Calculated properties

* Mg$_2$CaSb$_2$ (space group No. 164): GGA-PBE lowest optical phonon at the zone centre (negative if imaginary) 74.81 cm⁻¹, mean electronic relative permittivity 10.67, long-wavelength refractive index (mean over directions) 3.267
* MgIn2HfO6 (space group P-6m2): MACE-MPA-0 (machine-learned potential) lowest optical phonon at the zone centre (negative if imaginary) -74.32 cm⁻¹
* GeSi3C4 (space group Pmm2): GGA-PBEsol lowest optical phonon at the zone centre (negative if imaginary) 212.2 cm⁻¹
* ZrSSe, nanosheet: r²SCAN lowest optical phonon at the zone centre (negative if imaginary) 120.0 cm⁻¹
* AuAlNBr (space group R3m): vdW-DF-cx lowest optical phonon at the zone centre (negative if imaginary) -156.4 cm⁻¹
* AlInPAs (space group No. 156), +0.5% (0001) biaxial strain: SevenNet-0+D3(BJ) (machine-learned potential) lowest optical phonon at the zone centre (negative if imaginary) 64.23 cm⁻¹
* GeSe, nanosheet: GGA-PBEsol lowest optical phonon at the zone centre (negative if imaginary) 75.17 cm⁻¹
* BeSeO$_4$ (space group No. 82): MACE-MPA-0 (machine-learned potential) lowest optical phonon at the zone centre (negative if imaginary) 168.0 cm⁻¹
* GeSiO4 (space group P-421m), +0.5% uniaxial strain along [001]: GGA-PBEsol lowest optical phonon at the zone centre (negative if imaginary) 187.1 cm⁻¹, mean electronic relative permittivity 3.908, long-wavelength refractive index (mean over directions) 1.977, birefringence (extraordinary less ordinary index) 0.073
* AlGaInSb$_3$ (space group No. 156), +1.2% axial strain in the [11$\bar{2}$0] direction: GGA-PBEsol lowest optical phonon at the zone centre (negative if imaginary) 32.86 cm⁻¹
* trigonal Te, +1% (0001) biaxial strain: GGA-PBEsol lowest optical phonon at the zone centre (negative if imaginary) 81.71 cm⁻¹
* NbHfN$_2$ (space group No. 187): GGA-PBE lowest optical phonon at the zone centre (negative if imaginary) 130.7 cm⁻¹
* AlBN$_2$ (space group No. 156), (0001) in-plane biaxial strain of +4.5%, no out-of-plane cell relaxation: GGA-PBEsol lowest optical phonon at the zone centre (negative if imaginary) 290.5 cm⁻¹, mean electronic relative permittivity 5.063
* InGaO$_3$ (space group No. 155): GGA-PBEsol lowest optical phonon at the zone centre (negative if imaginary) 129.5 cm⁻¹, mean electronic relative permittivity 4.782, long-wavelength refractive index (mean over directions) 2.187
* hcp Al (space group P63/mmc): MACE-MPA-0 (machine-learned potential) lowest optical phonon at the zone centre (negative if imaginary) 125.6 cm⁻¹
* S (space group P3121): RPBE (remark: doubtful: it relaxed to a cell whose proportions differ from the given one's by over 8%) lowest optical phonon at the zone centre (negative if imaginary) 62.74 cm⁻¹